Calculated properties

Q: What does HSE06 hybrid DFT give for MnCo4Te6 (R-3) (-3% biaxial strain in the (0001) plane, other dimensions held) (remark: not the ground state)?
A: The calculated bandgap energy is 0.0 eV.